| Crystal | Symmetry | Case | Functional | Result |
|---|---|---|---|---|
| Cs2ThI6 | Fm-3m | (111)-oriented surface, slab thickness = 6.9 Å | r2SCAN meta-GGA | calculated Eg^dir 3.635 eV |
| YZrPSe | R3m | - | DFT (PBEsol) | cell volume per atom 20.7 Å^3/atom |
| NbSn2Se5S | Cm | - | rVV10 | E_form -0.48 eV/atom |
| BaAgZn2 | R-3m | (11-20) surface, 9.0 Å film | HISS+SOC | average DOS within approximately ±0.2 eV of the Fermi level 0.511 states/eV per atom |